Simulation summary

Ir2CuNi [I-4m2] by r2SCAN -> volume 12.7 Å³/atom
ZnIn3AsTe4 [P1] by r²SCAN+D4 -> hole mass (harmonic mean over directions) 0.227 m_e
CNb₃ [Cmcm] by r2SCAN -> phonon-limited resistivity at 300 K 26.6 μΩ cm
Na2InSbI3Br3 [P1] by GW (G0W0 from r²SCAN) -> theoretical band gap 2.62 eV